Calculated properties

| crystal | space group | system | theory | remark | result |
|---|---|---|---|---|---|
| zirconium tetrafluoride (ZrF4) | - | sheet | DFT-r2SCAN | - | ionization potential 10.39 eV |
| SnGeTe2 | Cm | (010) surface, 4.3 Å film | HISS | - | theoretical smallest direct gap 1.125 eV |
| tetragonal lanthanum vanadate | I41/amd | calcium replacing lanthanum (Ca_La), site fraction 1/6 | DFT-HSE06 | - | substitution energy 5.43 eV |
| Na2LiCa6N3Se3 | C2/m | - | DFT-PBEsol | doubtful: it relaxed to a cell whose proportions differ from the given one's by over 8% | hole mass (harmonic mean over directions) 0.395 m_e; energy of mixing from LiCa2NSe and NaCa2NSe in the P4/mmm structure -1.144 meV/atom |
| WIr2Al | P4/mmm | (110) surface, 8.0 Å film | DFT-HSE06 | - | work function 4.82 eV |
| Cu2C3S3 | P-1 | platinum replacing sulfur (PtS) (site 2 of 3), site fraction 1/12 | DFT-PBEsol | - | density of states within about 0.4 eV of the Fermi level 0.253 states/eV per atom |
| Fe5Co2Ni5 | C2/m | - | EAM (force field) | - | volume 11.3 Å³/atom |
| Hf3Mn2Fe | P4/mmm | (110) surface, 8.8 Å film | DFT-HSE06 | - | theoretical band gap 0.00 eV |